DFT results

When tetragonal (P42/nmc) ZrO2 with B on 6.25% of the cation sites and compensating vacancies on 1.56% of the O sites (stress-free, one quasi-random Zr30B2O63 cell) is calculated with DFT-r2SCAN (remark: not checked against measurements; the tetragonal cell is distorted, and is tetragonal only on average), the average high-frequency dielectric constant ε_∞ is 4.90.
We ran DFT-HSE06 on monoclinic (P21/c) HfO2 with La on 6.25% of the cation sites, Si on 3.12% of the cation sites and compensating vacancies on 1.56% of the O sites (stress-free, one quasi-random Hf29La2SiO63 cell) (remark: not checked against measurements) and found that its average high-frequency dielectric constant ε_∞ is 4.17.
We ran DFT-HSE06 on monoclinic HfO₂, space group P21/c, doped with boron (6.25% of cation sites) and containing 1.56% compensating oxygen vacancies (zero stress, one Hf₃₀B₂O₆₃ special quasirandom structure (SQS)) (remark: not checked against measurements) and found that its average high-frequency dielectric constant ε_∞ is 4.13.
We ran DFT (LDA) on Sr-doped tetragonal (P42/nmc) ZrO₂ with Sr on 3.12% of cation sites and compensating vacancies on 1.56% of O sites (epitaxially strained to the (001) plane of the polar phase at -2% biaxial strain, in its own lowest-energy orientation, single Zr₃₁SrO₆₃ SQS) (remark: not checked against measurements) and found that its average high-frequency dielectric constant ε_∞ is 5.52.
We ran DFT-r2SCAN on polar orthorhombic (Pca2_1) ZrO₂, Y on 6.25% of cation sites, Ti on 3.12% of cation sites, compensating O vacancies on 1.56% of O sites (zero stress, one Zr₂₉Y₂TiO₆₃ special quasirandom structure (SQS)) (remark: not checked against measurements) and found that its average high-frequency dielectric constant ε_∞ is 4.99.
We ran DFT-PBEsol on W-doped monoclinic HfO₂ (P21/c) with 6.25% of cation sites doped and charge-compensating cation vacancies on 3.12% of cation sites (zero stress, one Hf₂₉W₂O₆₄ special quasirandom structure (SQS)) (remark: not checked against measurements) and found that its average high-frequency dielectric constant ε_∞ is 5.09.
When monoclinic ZrO₂, space group P21/c, doped with beryllium (6.25% of cation sites) and containing 3.12% compensating oxygen vacancies (zero stress, one Zr₃₀Be₂O₆₂ special quasirandom structure (SQS)) is calculated with DFT-r2SCAN (remark: not checked against measurements), the average high-frequency dielectric constant ε_∞ is 4.66.
We ran DFT-PBEsol on polar orthorhombic (Pca21) ZrO2 with Mg on 9.38% of the cation sites and compensating vacancies on 4.69% of the O sites (stress-free, one quasi-random Zr29Mg3O61 cell) (remark: not checked against measurements; a more distorted form of the stress-free polar phase is lower) and found that its average high-frequency dielectric constant ε_∞ is 5.25.
When Ca-doped tetragonal (P42/nmc) Hf₀.₅Zr₀.₅O₂ with Ca on 3.12% of cation sites and compensating vacancies on 1.56% of O sites (epitaxially strained to the (001) plane of the polar phase at -2% biaxial strain, in its own lowest-energy orientation, single Zr₁₆Hf₁₅CaO₆₃ SQS) is calculated with r2SCAN+rVV10 (remark: not checked against measurements), the average high-frequency dielectric constant ε_∞ is 4.88.
When Ta-substituted orthorhombic Pca2_1 ZrO₂ (Ta on 12.5% of cation sites) compensated by vacancies on 3.12% of cation sites (zero stress, one Zr₂₇Ta₄O₆₄ special quasirandom structure (SQS)) is calculated with DFT-HSE06 (remark: not checked against measurements), the average high-frequency dielectric constant ε_∞ is 4.72.
When polar o-ZrO₂ co-doped on the cation sublattice with Mg (3.12%) and Mo (3.12%) (zero stress, one Zr₃₀MgMoO₆₄ special quasirandom structure (SQS)) is calculated with DFT-r2SCAN (remark: not checked against measurements), the average high-frequency dielectric constant ε_∞ is 5.10.
We ran DFT-PBEsol on Y-doped tetragonal (P42/nmc) ZrO₂ with Y on 12.5% of cation sites and compensating vacancies on 3.12% of O sites (epitaxially strained to the (001) plane of the polar phase at +2% biaxial strain, in its own lowest-energy orientation, single Zr₂₈Y₄O₆₂ SQS) (remark: not checked against measurements; the tetragonal cell is distorted, and is tetragonal only on average) and found that its average high-frequency dielectric constant ε_∞ is 5.23.
When Yb-doped tetragonal (P42/nmc) HfO₂ with Yb on 6.25% of cation sites and compensating vacancies on 1.56% of O sites (zero stress, one Hf₃₀Yb₂O₆₃ special quasirandom structure (SQS)) is calculated with DFT-PBEsol (remark: not checked against measurements), the average high-frequency dielectric constant ε_∞ is 5.13.
When t-phase ZrO₂ (space group P42/nmc) with 6.25 cation% Ge (epitaxially strained to the (001) plane of the polar phase at -1% biaxial strain, in its own lowest-energy orientation, single Zr₃₀Ge₂O₆₄ SQS) is calculated with DFT (LDA) (remark: not checked against measurements), the average high-frequency dielectric constant ε_∞ is 5.49.
We ran DFT-r2SCAN on N-substituted m-phase Hf₀.₅Zr₀.₅O₂ (P21/c) with an anion-site N fraction of 3.12% and a compensating O-vacancy fraction of 1.56% (zero stress, one Hf₁₆Zr₁₆O₆₁N₂ special quasirandom structure (SQS)) (remark: not checked against measurements) and found that its average high-frequency dielectric constant ε_∞ is 4.77.
When Ga- and F-doped o-ZrO₂ (Pca2₁), Ga on 6.25% of cation sites and F on 3.12% of anion sites (zero stress, one Zr₃₀Ga₂O₆₂F₂ special quasirandom structure (SQS)) is calculated with DFT-r2SCAN (remark: not checked against measurements), the average high-frequency dielectric constant ε_∞ is 4.91.
We ran DFT-r2SCAN on HfO₂ with the monoclinic P21/c structure and dual cation substitution by Lu (12.5%) and Nb (12.5%) (zero stress, one Hf₂₄Lu₄Nb₄O₆₄ special quasirandom structure (SQS)) (remark: not checked against measurements) and found that its average high-frequency dielectric constant ε_∞ is 4.72.
We ran DFT-r2SCAN on Ba-doped tetragonal (P42/nmc) HfO₂ with Ba on 6.25% of cation sites and compensating vacancies on 3.12% of O sites (epitaxially strained to the (001) plane of the polar phase at 0% biaxial strain, in its own lowest-energy orientation, single Hf₃₀Ba₂O₆₂ SQS) (remark: not checked against measurements; the tetragonal cell is distorted, and is tetragonal only on average) and found that its average high-frequency dielectric constant ε_∞ is 4.63.
When In-doped tetragonal (P42/nmc) HfO₂ with In on 6.25% of cation sites and compensating vacancies on 1.56% of O sites (epitaxially strained to the (111) plane of the polar phase at +2% biaxial strain, in its own lowest-energy orientation, single Hf₃₀In₂O₆₃ SQS) is calculated with r2SCAN+rVV10 (remark: not checked against measurements; the tetragonal cell is distorted, and is tetragonal only on average), the average high-frequency dielectric constant ε_∞ is 4.66.
We ran DFT-PBEsol on polar orthorhombic (Pca2_1) Hf₀.₅Zr₀.₅O₂, Y on 6.25% of cation sites, Sc on 6.25% of cation sites, compensating O vacancies on 3.12% of O sites (zero stress, one Hf₁₄Zr₁₄Y₂Sc₂O₆₂ special quasirandom structure (SQS)) (remark: not checked against measurements; the polar phase is strongly distorted) and found that its average high-frequency dielectric constant ε_∞ is 5.20.
When Ge-doped polar orthorhombic Hf₀.₂₅Zr₀.₇₅O₂ (Pca2₁) with Ge on 6.25% of cation sites (zero stress, one Zr₂₃Hf₇Ge₂O₆₄ special quasirandom structure (SQS)) is calculated with DFT-HSE06 (remark: not checked against measurements), the average high-frequency dielectric constant ε_∞ is 4.57.
When polar orthorhombic (Pca2_1) ZrO₂, La on 3.12% of cation sites, Ga on 3.12% of cation sites, compensating O vacancies on 1.56% of O sites (zero stress, one Zr₃₀LaGaO₆₃ special quasirandom structure (SQS)) is calculated with r2SCAN+rVV10 (remark: not checked against measurements), the average high-frequency dielectric constant ε_∞ is 5.03.
When tetragonal (P42/nmc) HfO2 with Si on 6.25% of the cation sites, with the dopants filling adjacent cation planes in turn, normal to the polar phase's c axis (stress-free, Hf30Si2O64 cell) is calculated with DFT-PBEsol (remark: not checked against measurements; the tetragonal cell is distorted, and is tetragonal only on average; the cell is held, and may deform if free), the average high-frequency dielectric constant ε_∞ is 5.04.
When tetragonal (P42/nmc) Hf0.5Zr0.5O2 with In on 3.12% of the cation sites and Ta on 3.12% of the cation sites (stress-free, one quasi-random Hf15Zr15InTaO64 cell) is calculated with DFT (LDA) (remark: not checked against measurements; the cell is held, and may deform if free), the average high-frequency dielectric constant ε_∞ is 5.41.
We ran r2SCAN+rVV10 on tetragonal (P42/nmc) HfO2 with Nd on 6.25% of the cation sites and compensating vacancies on 1.56% of the O sites (stress-free, one quasi-random Hf30Nd2O63 cell) (remark: not checked against measurements; the tetragonal cell is distorted, and is tetragonal only on average) and found that its average high-frequency dielectric constant ε_∞ is 4.72.
We ran r2SCAN+rVV10 on tetragonal (P42/nmc) ZrO2 with N on 3.12% of the anion sites and compensating vacancies on 1.56% of the O sites (clamped to the polar phase's (111) plane at +2% biaxial strain, in its own lowest orientation, Zr32O61N2 cell) (remark: not checked against measurements; the tetragonal cell is distorted, and is tetragonal only on average) and found that its average high-frequency dielectric constant ε_∞ is 5.14.
We ran DFT-HSE06 on monoclinic (P21/c) ZrO2 with La on 3.12% of the cation sites and Ta on 3.12% of the cation sites (stress-free, one quasi-random Zr30LaTaO64 cell) (remark: not checked against measurements) and found that its average high-frequency dielectric constant ε_∞ is 4.52.
We ran r2SCAN+rVV10 on tetragonal (P42/nmc) ZrO2 with Gd on 3.12% of the cation sites and Ta on 3.12% of the cation sites (stress-free, one quasi-random Zr30GdTaO64 cell) (remark: not checked against measurements) and found that its average high-frequency dielectric constant ε_∞ is 5.09.
When t-phase HfO₂ (space group P42/nmc) with 6.25 cation% Ce (epitaxially strained to the (111) plane of the polar phase at 0% biaxial strain, in its own lowest-energy orientation, single Hf₃₀Ce₂O₆₄ SQS) is calculated with DFT (LDA) (remark: not checked against measurements), the average high-frequency dielectric constant ε_∞ is 5.40.
We ran DFT-HSE06 on Hf₀.₅Zr₀.₅O₂ with the monoclinic P21/c structure and dual cation substitution by La (3.12%) and Ta (3.12%) (zero stress, one Hf₁₅Zr₁₅LaTaO₆₄ special quasirandom structure (SQS)) (remark: not checked against measurements) and found that its average high-frequency dielectric constant ε_∞ is 4.41.
We ran DFT-HSE06 on monoclinic (P21/c) ZrO₂ with La on 6.25% and Si on 3.12% of cation sites and compensating vacancies on 1.56% of O sites (zero stress, one Zr₂₉La₂SiO₆₃ special quasirandom structure (SQS)) (remark: not checked against measurements) and found that its average high-frequency dielectric constant ε_∞ is 4.39.
We ran DFT-PBEsol on polar orthorhombic (Pca21) ZrO2 with Y on 6.25% of the cation sites, Si on 3.12% of the cation sites and compensating vacancies on 1.56% of the O sites (stress-free, one quasi-random Zr29Y2SiO63 cell) (remark: not checked against measurements) and found that its average high-frequency dielectric constant ε_∞ is 5.35.